First-principles data

Calculations on La6In2GaGe (F222) with r²SCAN yield a mean distance from Ge to its 8 nearest neighbours of 3.196 Å. Calculations on Fe6 Ge2 Mn3 Si1 (No. 71) with GGA-PBEsol yield a mean distance from Ge to its 8 nearest neighbours of 2.435 Å.